{"compound": "NaHClBr", "space_group": "Cm", "system": "(010) facet, 8.8 Å film", "method": "PET-OMAD-S (machine-learned potential)", "surface formation energy [J/m²]": 0.12}
{"compound": "TiTaMo₂", "space_group": "Cmcm", "system": "(001) facet, 6.7 Å film", "method": "HSE12", "remark": "doubtful: it includes the strain energy of another functional's geometry", "surface formation energy [J/m²]": 2.64}
{"compound": "Ti₄CuBi₂", "space_group": "I4/mcm", "system": "(101) facet, 10.9 Å film", "method": "HSE06", "remark": "doubtful: it includes the strain energy of another functional's geometry", "surface formation energy [J/m²]": 1.40}
{"compound": "Hf3ZrBi2As2", "space_group": "P3m1", "system": "(11-20) surface, 7.8 Å film", "method": "r2SCAN", "surface formation energy [J/m²]": 1.35}
{"compound": "CoPd₂", "space_group": "C2/m", "system": "(001) facet, 11.9 Å film", "method": "MEAM (force field)", "surface formation energy [J/m²]": 1.67}
{"compound": "Ba₂NiZn", "space_group": "R3m", "system": "(112̄0) facet, 8.7 Å film", "method": "r²SCAN+rVV10", "surface formation energy [J/m²]": 0.59}
{"compound": "La₃ZnIn₂", "space_group": "P3̄m1", "system": "(112̄0) facet, 8.1 Å film", "method": "HSE06", "remark": "doubtful: it includes the strain energy of another functional's geometry", "surface formation energy [J/m²]": 0.85}
{"compound": "Na₂TlNbO₄", "space_group": "I4̄2m", "system": "(100) facet, 5.9 Å film", "method": "PBEsol", "surface formation energy [J/m²]": 0.45}
{"compound": "Ti₂GaC", "space_group": "R3̄m", "system": "(112̄0) facet, 4.6 Å film", "method": "MS1", "remark": "doubtful: it includes the strain energy of another functional's geometry", "surface formation energy [J/m²]": 2.54}
{"compound": "CdZn₂Te₃", "space_group": "Cmc2₁", "system": "(100) facet, 19.7 Å film", "method": "PBEsol", "surface formation energy [J/m²]": 0.28}
{"compound": "PtCu₂", "space_group": "P3̄m1", "system": "(101̄0) facet, 6.9 Å film", "method": "PBEsol", "surface formation energy [J/m²]": 2.02}
{"compound": "Y₄Au₃Zn", "space_group": "P4/mmm", "system": "(110) facet, 5.0 Å film", "method": "HSE06", "remark": "doubtful: it includes the strain energy of another functional's geometry", "surface formation energy [J/m²]": 1.10}
{"compound": "MgAg₂SiSSe₃", "space_group": "Cm", "system": "(010) facet, 4.1 Å film", "method": "PBEsol", "surface formation energy [J/m²]": 0.39}
{"compound": "MnNi₂Zn", "space_group": "I4/mmm", "system": "(100) facet, 5.6 Å film", "method": "PET-OMat-S (machine-learned potential)", "surface formation energy [J/m²]": 1.89}
{"compound": "In2AlAs3", "space_group": "P-3m1", "system": "(10-10) surface, 10.2 Å film", "method": "HSE06", "remark": "doubtful: it includes the strain energy of another functional's geometry", "surface formation energy [J/m²]": 0.49}
{"compound": "Mn₂RuSn", "space_group": "F4̄3m", "system": "(110) facet, 4.3 Å film", "method": "PBEsol", "surface formation energy [J/m²]": 1.83}
{"compound": "Ti₂TaRu₃", "space_group": "Cmmm", "system": "(010) facet, 13.0 Å film", "method": "r2SCAN", "surface formation energy [J/m²]": 2.49}
{"compound": "Sc6SiSe5", "space_group": "C2/m", "system": "(010) surface, 11.5 Å film", "method": "r2SCAN", "surface formation energy [J/m²]": 0.89}
{"compound": "K₂PdS₂", "space_group": "Immm", "system": "(100) facet, 10.8 Å film", "method": "SCAN+rVV10", "remark": "doubtful: it includes the strain energy of another functional's geometry", "surface formation energy [J/m²]": 1.04}
{"compound": "LaPdGe₂", "space_group": "Cmcm", "system": "(001) facet, 6.6 Å film", "method": "HSE06", "remark": "doubtful: it includes the strain energy of another functional's geometry", "surface formation energy [J/m²]": 1.09}
{"compound": "Ca₂Mg₃Ir", "space_group": "P6₃/mmc", "system": "(101̄0) facet, 15.3 Å film", "method": "r²SCAN+D3(BJ)", "surface formation energy [J/m²]": 0.89}
{"compound": "Nb₃In", "space_group": "P4/mmm", "system": "(110) facet, 12.0 Å film", "method": "MACE-MPA-0 (machine-learned potential)", "surface formation energy [J/m²]": 1.59}
{"compound": "Ru3CoNi2", "space_group": "Cm", "system": "(010) surface, 3.9 Å film", "method": "PBEsol", "surface formation energy [J/m²]": 3.06}
{"compound": "GeTe2", "space_group": "C2/c", "system": "(001) surface, 20.1 Å film", "method": "MS-B86bl", "remark": "doubtful: it includes the strain energy of another functional's geometry", "surface formation energy [J/m²]": 0.31}
{"compound": "anti-K2NiF4-type K₄OBr₂", "system": "(100) facet, 12.8 Å film", "method": "r2SCAN", "surface formation energy [J/m²]": 0.21}
{"compound": "MgZnO₂", "space_group": "P4̄m2", "system": "(100) facet, 4.9 Å film", "method": "r2SCAN", "surface formation energy [J/m²]": 1.37}
{"compound": "TiCo₈", "space_group": "I4/mmm", "system": "(101) facet, 9.5 Å film", "method": "MEAM (force field)", "surface formation energy [J/m²]": 2.29}
{"compound": "TaPtCuZn", "space_group": "F4̄3m", "system": "(110) facet, 17.4 Å film", "method": "OFR2", "remark": "doubtful: it includes the strain energy of another functional's geometry", "surface formation energy [J/m²]": 2.02}
{"compound": "MgCu6Zn6", "space_group": "P6/mmm", "system": "(10-11) surface, 7.6 Å film", "method": "r2SCAN", "surface formation energy [J/m²]": 1.38}
{"compound": "Na2HgSe2", "space_group": "I4/mmm", "system": "(100) surface, 10.6 Å film", "method": "HSE06", "surface formation energy [J/m²]": 0.34}
{"compound": "URu₂Si₂", "space_group": "I4/mmm", "system": "(100) facet, 8.2 Å film", "method": "PBEsol", "remark": "not the ground state", "surface formation energy [J/m²]": 2.46}
{"compound": "LiHTe", "space_group": "Pmc2₁", "system": "(110) facet, 7.4 Å film", "method": "PBEsol+D3(BJ)", "remark": "doubtful: it includes the strain energy of another functional's geometry", "surface formation energy [J/m²]": 0.30}